harmonic transition-state theory on RPBE//rev-vdW-DF2 run on the reaction CH3CH2OH* → CH2CH2OH* + H* on Ru(0001) precovered with 9.8 CO per nm², 1.02 nm² cell (remark: any barrier to entering the layer is left out) finished: log10 of the reaction probability per collision from the gas (300 °C, if the layer doesn't block it) = -21.0